crystal  system  method  remark  (+1/0) charge transition level above the VBM at +1% strain under uniaxial stress along [110], most favorable defect orientation [eV]
cubic GaP  point defect Pt_{Ga}, lowest-energy configuration for each charge state  HSE06  the spin is unsure; it may have changed its form; not checked against measurements  0.359